Q: What does HSE give for tetragonal (P42/nmc) Hf0.5Zr0.5O2 with Gd on 12.5% of the cation sites, Ce on 6.25% of the cation sites and compensating vacancies on 3.12% of the O sites (stress-free, one quasi-random Hf13Zr13Gd4Ce2O62 cell) (remark: not checked against measurements; the tetragonal cell is distorted, and is tetragonal only on average; nearer to cubic than to tetragonal)?
A: The direction-averaged optical permittivity is 4.56.